Simulation summary

| Compound | Symmetry | Case | Theory | Remark | Result |
|---|---|---|---|---|---|
| ScPdGa | - | (001) film, about 8 Å thick, with Al for the outermost Ga | HSE06 | - | N(E) within ~0.2 eV of EF 0.533 states/eV per atom |
| Al2Au4Sr3(010) surface | C2/m | 4.6 Å film | HISS | - | N(E) within ~0.2 eV of EF 0.485 states/eV per atom |
| Pd5Mo(010) surface | Cmmm | 17.4 Å film | optB86b-vdW | - | N(E) within ~0.2 eV of EF 0.959 states/eV per atom |
| SrCa2Ir | Cmcm | - | r2SCAN | - | N(E) within ~0.2 eV of EF 0.539 states/eV per atom |
| In8Au3Pd2(010) surface | Cmmm | 13.0 Å film | LDA | doubtful | N(E) within ~0.2 eV of EF 0.393 states/eV per atom |
| CuLaCa2(110) surface | P4mm | 10.2 Å film | r2SCAN | - | N(E) within ~0.2 eV of EF 1.050 states/eV per atom |
| Zn5Zr4Ca(101) surface | P4/mmm | 9.9 Å film | r2SCAN+rVV10 | - | N(E) within ~0.2 eV of EF 0.839 states/eV per atom |
| CrV3(010) surface | Immm | 8.3 Å film | vdW-DF-cx | - | N(E) within ~0.2 eV of EF 1.287 states/eV per atom |
| Sn2Pd8Pt(001) surface | Immm | 11.8 Å film | r2SCAN-L | - | N(E) within ~0.2 eV of EF 0.576 states/eV per atom |
| GaRuHf(10-10) surface | P-62m | 12.1 Å film | PBEsol | - | N(E) within ~0.2 eV of EF 0.621 states/eV per atom |
| Ag8Al | I4/mmm | (100) surface, 17.1 Å film | HSE06 | doubtful | N(E) within ~0.2 eV of EF 0.228 states/eV per atom |
| AuPdSb2(10-10) surface | P-3m1 | 14.7 Å film | LDA+SOC | - | N(E) within ~0.2 eV of EF 0.466 states/eV per atom |
| InPd2Ti2 | - | thin film exposing the (100) face, about 11 Å thick (on the ordered crystal's own axes), with Pt for the outermost Pd | vdW-DF-cx | doubtful: the cells may be in different spin or electronic states, so their differences needn't come from the stated change | N(E) within ~0.2 eV of EF 1.126 states/eV per atom |
| Ni3Fe2Mn(100) surface | P4/nmm | 7.0 Å film | LDA | - | N(E) within ~0.2 eV of EF 1.265 states/eV per atom; spin polarization P close to the Fermi level -31.68 %; largest local magnetic moment (spin contribution) 3.907 μB |
| MoTaHf2Si2(010) surface | Pmc21 | 16.5 Å film | HISS | - | N(E) within ~0.2 eV of EF 0.275 states/eV per atom |
| Rh8V(100) surface | I4/mmm | 8.0 Å film | PBEsol | - | N(E) within ~0.2 eV of EF 1.212 states/eV per atom |